Calculated properties

Calculations on AcTaO4 (I4_1/a, No. 88) with HSE06 with spin-orbit coupling yield an E_g (HSE06+SOC) of 6.53 eV, a spin splitting at the top of the valence band with the HSE06 hybrid functional of 0.000 meV, a HSE06 Rashba coefficient α_R at the VBM of 0.00 eV Å, a CB-edge spin splitting Δ_c from HSE06 of 0.000 meV, a CBM Rashba splitting coefficient calculated with HSE06 of 0.00 eV Å and a ΔE_valley (VBM, HSE06) of 0.000 meV.
With r2SCAN, we obtain for ScTa3N4 (P6_3/mmc, No. 194) a volume per atom of 11 Å³/atom.
With r2SCAN+rVV10, we obtain for PtGeS (Pca2_1, No. 29) an enthalpy of formation of -0.7 eV per atom.
Calculations on Sm6O8(O2) (C2/m) with r2SCAN (remark: 4f moments left out) yield a magnetic moment of 0.0 μ_B/atom.
Calculations on BaZn2Bi2 (I4/mmm, No. 139) (NM calculation) with r2SCAN yield a volume per atom of 29 Å³/atom.
Calculations on LiCoP3O9 (P2_1, No. 4) with r2SCAN+U yield a volume per atom of 11 Å³/atom.
Calculations on Ba8Ni2Cd7 (I4/mmm, No. 139) with r2SCAN yield an enthalpy of formation of -0.2 eV per atom.
With PBE, we obtain for ErIr4B4 (P2/c, No. 13) an enthalpy of formation of -0.5 eV per atom.
Calculations on BeHCl (P2_1/c, No. 14) with HSE06 yield a computed bandgap energy of 6.9 eV.
With PBE, we obtain for Sr3Si2O7 (I4/mmm, No. 139) a crystal density of 5.25 g/cm³, an energy relative to competing phases of 271 meV per atom and an energy of cohesion of 5.73 eV per atom.
With r2SCAN, we obtain for Cs2TlBiCl6 (Fm-3m, No. 225) an enthalpy of formation of -1.7 eV per atom.
Calculations on LaSn (I4/mmm, No. 139) with PBE yield a crystal density of 7.12 g/cm³, an energy relative to competing phases of 63 meV per atom, an energy of cohesion of 4.45 eV per atom and an electronic density of states at the Fermi level N(E_F) of 0.91 per eV per atom.
With r2SCAN, we obtain for Ag3Ga (P6_3/mmc, No. 194) a volume per atom of 17 Å³/atom.
Calculations on LiBeSbO3 (P-1) with r2SCAN yield a magnetic moment of 0.0 μ_B/atom.
With r2SCAN+U, we obtain for double perovskite Y2CoMnO6 a crystal density of 5.86 g/cm³ and an energy relative to competing phases of -26 meV per atom.
With HSE06, we obtain for potassium dititanate (C2/m, No. 12) an enthalpy of formation of -2.8 eV per atom.